Calculated properties

Task: estimate the binary-encounter-Bethe (BEB) theory on G0W0 levels//ωB97X-D3(BJ) result for gaseous GeOCl2 (name: dichlorooxogermanium) (remark: not checked against measurements).
Answer: total electron-impact ionization cross section at 100 eV 10.6 Å², total electron-impact ionization cross section at 200 eV 8.37 Å², total electron-impact ionization cross section at 500 eV 4.88 Å² and total electron-impact ionization cross section at 1000 eV 2.94 Å²

Q: What does r2SCAN give for Pt(i) migration in cubic calcium fluoride (path: the lowest for long-range travel, charge 0) (remark: a rival form or path lies close; not checked against measurements)?
A: The lowest principal component of the activation elastic dipole tensor, transition state minus the orientation average of the ground state (positive if the crystal expands) is -5.4 eV, the second-largest eigenvalue of the migration dipole tensor P_sad − ⟨P_gs⟩, ground state averaged over its orientations, positive sign for dilation is 1.2 eV and the largest principal value of the saddle-point elastic dipole tensor relative to the orientationally averaged ground-state dipole tensor (positive for lattice expansion) is 2.6 eV.

Q: What does B3LYP-D4/C-PCM give for the second transition state in the aqueous oxidation of the Si-H bond of Si(OH)3-H by H2O2 with HF (3 further explicit waters, etchant at 1 mol/L, its parts already together, multistep oxidation; at this point: H-O forms, Si-H breaks, O-O breaks and H transfer)?
A: The internuclear distance of the scissile Si–H bond to the leaving group is 1.585 Å and the magnitude of the imaginary vibrational frequency is 641 1/cm.

Task: estimate the r2SCAN on r2SCAN+rVV10 geometries result for a C atom (bonded to H, N and 2 C; one of 2 alike) of intact adsorbed SiH3(NiPr2) on bare W(110) slab (coverage 0.88 per nm²) (remark: partly dissociated, with a bond stretched by over 18%; at best metastable, as a reacted form is lower).
Answer: net Bader charge of the carbon atom in the ground state 0.42 e and full span of initial-state C 1s XPS shifts within the set of like atoms (highest − lowest) 0.06 eV

Q: What does LC-ωPBE-D3(BJ)/SMD//B3LYP-D4 give for Si–N bond cleavage in SiF3-NHCH3 (a cluster model of SiCN) by OH⁻ in aqueous solution (3 further explicit waters, etchant at 1 mol/L, associative path) (remark: this method missed its lab check; in ωB97M-V/SMD it lies below a neighboring minimum, so is no barrier from that side)?
A: The Gibbs free energy change from the isolated reactants to the second transition state (involving 2 H transfers) at 25 °C is 12.0 kJ mol⁻¹.

Q: What does PBEsol give for Ti-alloyed polar Pca2₁ HfO2 with Ti on 12.5% of cation sites ((001) film at +2% biaxial strain, one quasi-random Hf28Ti4O64 cell, uniform polarization reversal through the tetragonal structure) (remark: not checked against measurements; the tetragonal structure is distorted)?
A: The ΔE between final and initial polarization states, E_final − E_initial, with dopants kept on their original sites is 5.0 meV per formula unit and the P_s = ΔP/2 along the c axis is 41.6 μC/cm².

Q: What does B2GP-PLYP-D3(BJ)//ωB97X-D3(BJ) give for the gas-phase ion-pair formation e⁻ + Ta(NMe2)2 → Ta(NMe2)⁻ + NMe2⁺ (rearranged) + e⁻ (remark: not checked against measurements)?
A: The 0 K thermochemical threshold energy is 9.73 eV.

Task: estimate the HSE06 result for Ag on Ga's site in β-Ga2O3 (C2/m) (charge -1, spin 1/2, on the Ga site with 6 O at a mean 2.00 Å, about C1 symmetry, nucleus: O with 3 Ga at 1.85 to 2.07 Å and 1 Ag at 2.14 Å, 2.14 Å from the atom with the most spin).
Answer: isotropic hyperfine parameter a for ¹⁷O -55.4 MHz, ¹⁷O anisotropic HFCC A_aniso (A∥ = A_iso + 2A_aniso) -21.6 MHz, ¹⁷O quadrupolar coupling constant C_Q -2.16 MHz, quadrupolar asymmetry parameter η_Q 0.17, net spin within the atom's Voronoi cell 0.125 electrons and s contribution to the site's PAW-sphere spin magnetisation 0.007 electrons

Q: What does HSE06 give for Ga on Si's site near the interface of Si3N4 on the polar faces of GaN (5.0 Å into the amorphous Si3N4 from interface 2, the N face, (000-1), of GaN against Si3N4, at a site bonded to 4 N) (remark: one site in one model; involves a charge at which the stack's own anions bond to each other; this method missed its lab check)?
A: The thermodynamic charge transition level ε(+1/0) referenced to the GaN valence band maximum is 1.97 eV, the E_c − E(+1/0), GaN is 1.24 eV, the +1/0 CTL referenced to the VBM of amorphous Si3N4 is 1.54 eV and the conduction band minimum of amorphous Si3N4 minus the (+1/0) charge transition level is 2.90 eV.

Task: estimate the rev-vdW-DF2 result for solid Fe3(CO)9S2 (molecular crystal, space group P-1, 2 formula units per primitive cell) (remark: this method missed its lab check on differences between like compounds).
Answer: change in zero-point vibrational energy (ZPVE) upon sublimation -4.0 kJ mol⁻¹

Task: estimate the rev-vdW-DF2//r2SCAN+rVV10 result for the reaction Zr(HCOO)3* + F* → Zr vacancy + ZrF(HCOO)3(g) at a top Zr atom (originally bonded to 6 F) on β-ZrF4 (-111) surface (1.80 nm² cell) (remark: not checked against measurements).
Answer: etch product desorption energy 2.47 eV

Task: estimate the binary-encounter-Bethe (BEB) theory on G0W0 levels//ωB97X-D3(BJ) result for gaseous AlMe2(NEtMe) (name: (ethylmethylamido)dimethylaluminium) (remark: not checked against measurements).
Answer: total electron-impact ionization cross section at 10 eV 0.280 Å², total electron-impact ionization cross section at 12 eV 0.998 Å², total electron-impact ionization cross section at 15 eV 3.20 Å², total electron-impact ionization cross section at 20 eV 8.21 Å², total electron-impact ionization cross section at 30 eV 15.2 Å² and total electron-impact ionization cross section at 50 eV 20.5 Å²